DFT results

compound, symmetry, functional, lattice thermal conductivity at 300 K by Slack's formula [W/(m K)]
monoclinic Mn₃Ca₂O₈, "C2/m, No. 12", Slack's formula on r2SCAN+U's elastic constants, 7.3